First-principles data

According to DFT (PBEsol), the rock-salt ZnO (001) surface (6.4 Å film) has an electron affinity of 4.38 eV. Experiment gives ZnO (P63mc) an electron affinity of 4.2 eV (approximate).
At the HSE06@PBE level, a (110) thin film of SnPbS2 (about 12 Å thick ({100} on the underlying cubic axes)) shows an electron affinity of 2.91 eV.
According to DFT-LDA, the (010) surface of Ca4PAsI2 [C2/m] (4.4 Å film) has an electron affinity of 2.09 eV.
According to r2SCAN+rVV10, the Sc2S3 (010) surface [No. 12] (5.5 Å film) has an electron affinity of 3.71 eV.